Within r²SCAN, La1 O6 Sb1 Sn1 [#149] is found to have a La-projected mean phonon frequency of 119 cm⁻¹, a Sn-projected mean phonon frequency of 214 cm⁻¹, a Sb-projected mean phonon frequency of 241 cm⁻¹ and an O-projected mean phonon frequency of 442 cm⁻¹.

Within r²SCAN, Sr3Y2Ge3O12 garnet is found to have a Sr-projected mean phonon frequency of 144 cm⁻¹, an Y-projected mean phonon frequency of 199 cm⁻¹, a Ge-projected mean phonon frequency of 295 cm⁻¹ and an O-projected mean phonon frequency of 436 cm⁻¹.

Within r2SCAN+U, Cr1 F6 Li2 [#14] is found to have a Li-projected mean phonon frequency of 332 cm⁻¹, a Cr-projected mean phonon frequency of 381 cm⁻¹ and a F-projected mean phonon frequency of 317 cm⁻¹.

Within r2SCAN+rVV10, SrAg2SiSe3S [P1] is found to have an Ag-projected mean phonon frequency of 75 cm⁻¹, a Sr-projected mean phonon frequency of 87 cm⁻¹, a Si-projected mean phonon frequency of 371 cm⁻¹, a Se-projected mean phonon frequency of 141 cm⁻¹ and a S-projected mean phonon frequency of 232 cm⁻¹.

lead titanate [#11] was studied in r²SCAN, where its Pb-projected mean phonon frequency equals 78 cm⁻¹, its Ti-projected mean phonon frequency equals 350 cm⁻¹ and its O-projected mean phonon frequency equals 392 cm⁻¹.

Within r2SCAN+rVV10, cesium plutonyl chloride [#12] is found to have a Cs-projected mean phonon frequency of 57 cm⁻¹, a Pu-projected mean phonon frequency of 128 cm⁻¹, an O-projected mean phonon frequency of 417 cm⁻¹ and a Cl-projected mean phonon frequency of 147 cm⁻¹.

As2 K2 Li1 Ti1 [#72] was studied in r2SCAN+rVV10, where its K-projected mean phonon frequency equals 115 cm⁻¹, its Li-projected mean phonon frequency equals 298 cm⁻¹, its Ti-projected mean phonon frequency equals 232 cm⁻¹ and its As-projected mean phonon frequency equals 135 cm⁻¹.

Ca1 Se3 Sn1 [#148] was studied in r2SCAN+rVV10, where its Ca-projected mean phonon frequency equals 170 cm⁻¹, its Sn-projected mean phonon frequency equals 125 cm⁻¹ and its Se-projected mean phonon frequency equals 133 cm⁻¹.

Sr6CdZr(BO3)6 [R-3] was studied in r²SCAN, where its Sr-projected mean phonon frequency equals 131 cm⁻¹, its Cd-projected mean phonon frequency equals 123 cm⁻¹, its Zr-projected mean phonon frequency equals 240 cm⁻¹, its B-projected mean phonon frequency equals 892 cm⁻¹ and its O-projected mean phonon frequency equals 461 cm⁻¹.

Within r²SCAN, Na4Ga3Ge3O12Br sodalite is found to have a Na-projected mean phonon frequency of 191 cm⁻¹, a Ga-projected mean phonon frequency of 255 cm⁻¹, a Ge-projected mean phonon frequency of 303 cm⁻¹, an O-projected mean phonon frequency of 471 cm⁻¹ and a Br-projected mean phonon frequency of 78 cm⁻¹.

Within r2SCAN+U, Fe1 Ir1 O6 Zn1 [#163] is found to have an average phonon frequency of 360 cm⁻¹, a first-moment Debye temperature of 691 K, a maximum phonon gap of 12 cm⁻¹, a zero-point energy (ZPE) of 67.0 meV/atom and a constant-volume specific heat (Cv, 298 K) of 0.417 J/(g K).

Within r²SCAN, Au1 Ni2 Sn4 [#166] is found to have a Ni-projected mean phonon frequency of 171 cm⁻¹, an Au-projected mean phonon frequency of 82 cm⁻¹ and a Sn-projected mean phonon frequency of 120 cm⁻¹.